compound; symmetry; method; result
tetragonal Au2Cu2InAg; I4mm; r²SCAN; cell volume per atom 17.4 A^3/atom
VNbO4; Pmma; PBEsol; magnetic moment 0.27 μ_B/atom